When a pair made of a C dopant on a N site and a C dopant on a Si site in β-trisilicon tetranitride (charge +2, spin 1/2, on the N site with 3 Si at a mean 1.73 Å, about Cs symmetry, nucleus: C with 1 N at 1.44 Å, 1 C at 1.47 Å and 1 Si at 1.95 Å, part of the defect and with the most spin) is calculated with hybrid DFT (HSE06), the principal ¹³C hyperfine coupling constant of smallest magnitude is 38.8 MHz, the principal ¹³C hyperfine coupling constant of intermediate magnitude is 40.1 MHz, the ¹³C hyperfine principal value A_zz (largest in magnitude) is 276 MHz and the core-polarization contribution to the ¹³C isotropic hyperfine coupling constant is -93.4 MHz.
When a pair made of a vacant Si site and a H interstitial defect in 3C-carborundum (F4̄3m, #216) (3C polytype, charge -1, spin 1, about C3v symmetry, nucleus: C with 4 Si at 1.87 to 1.91 Å, 2.97 Å from the atom with the most spin, mean of 3 alike) is calculated with hybrid DFT (HSE06), the principal ¹³C hyperfine coupling constant of smallest magnitude is 3.72 MHz, the principal ¹³C hyperfine coupling constant of intermediate magnitude is 3.77 MHz, the ¹³C hyperfine principal value A_zz (largest in magnitude) is 7.88 MHz and the core-polarization contribution to the ¹³C isotropic hyperfine coupling constant is -1.29 MHz.
When a C dopant on an O site in magnesium monoxide (MgO) (charge -1, spin 1/2, about D3d symmetry, nucleus: C with 6 Mg at 2.11 Å, part of the defect and with the most spin) is calculated with hybrid DFT (HSE06), the principal ¹³C hyperfine coupling constant of smallest magnitude is -47.7 MHz, the principal ¹³C hyperfine coupling constant of intermediate magnitude is -47.7 MHz, the ¹³C hyperfine principal value A_zz (largest in magnitude) is 136 MHz and the core-polarization contribution to the ¹³C isotropic hyperfine coupling constant is -68.6 MHz.
We ran hybrid DFT (HSE06) on a pair made of an O substitutional and the vacancy in carbon (C) (Fd3̄m, #227) (charge -1, spin 3/2, about Cs symmetry, nucleus: C with 4 C at 1.54 to 1.56 Å, 4.71 Å from the atom with the most spin, mean of 2 alike) (remark: the ground state is unsure) and found that its principal ¹³C hyperfine coupling constant of smallest magnitude is 8.33 MHz, its principal ¹³C hyperfine coupling constant of intermediate magnitude is 8.41 MHz, its ¹³C hyperfine principal value A_zz (largest in magnitude) is 12.2 MHz and its core-polarization contribution to the ¹³C isotropic hyperfine coupling constant is -1.11 MHz.
We ran hybrid DFT (HSE06) on C on O's site next to a vacancy of O in monoclinic HfO2 (P21/c) (charge +1, spin 1/2, on the O site with 4 Hf at a mean 2.20 Å and the O site with 3 Hf at a mean 2.08 Å, about C1 symmetry, nucleus: C with 4 Hf at 2.12 to 2.37 Å, part of the defect and with the most spin) (remark: this charge is never the stable one) and found that its principal ¹³C hyperfine coupling constant of smallest magnitude is -27.8 MHz, its principal ¹³C hyperfine coupling constant of intermediate magnitude is -30.0 MHz, its ¹³C hyperfine principal value A_zz (largest in magnitude) is 146 MHz and its core-polarization contribution to the ¹³C isotropic hyperfine coupling constant is -68.3 MHz.
We ran hybrid DFT (HSE06) on Ge on Si's site next to interstitial C in diamond cubic Si (Fd-3m) (charge +1, spin 1/2, about Cs symmetry, nucleus: C with 3 Si at 1.77 to 1.85 Å, part of the defect and with the most spin) (remark: sensitive to the k-mesh; rough, as it's sensitive to the k-mesh) and found that its principal ¹³C hyperfine coupling constant of smallest magnitude is 8.62 MHz, its principal ¹³C hyperfine coupling constant of intermediate magnitude is 8.68 MHz, its ¹³C hyperfine principal value A_zz (largest in magnitude) is 160 MHz and its core-polarization contribution to the ¹³C isotropic hyperfine coupling constant is -59.8 MHz.
When interstitial C in zinc-blende SiGe (F-43m) (an ordered alloy, charge -1, spin 1/2, about Cs symmetry, nucleus: C with 2 Si at 1.78 Å and 1 Ge at 1.88 Å, part of the defect, 1.88 Å from the atom with the most spin) is calculated with hybrid DFT (HSE06) (remark: rough, as it's sensitive to the k-mesh), the principal ¹³C hyperfine coupling constant of smallest magnitude is 0.13 MHz, the principal ¹³C hyperfine coupling constant of intermediate magnitude is 0.43 MHz, the ¹³C hyperfine principal value A_zz (largest in magnitude) is 7.60 MHz and the core-polarization contribution to the ¹³C isotropic hyperfine coupling constant is -1.30 MHz.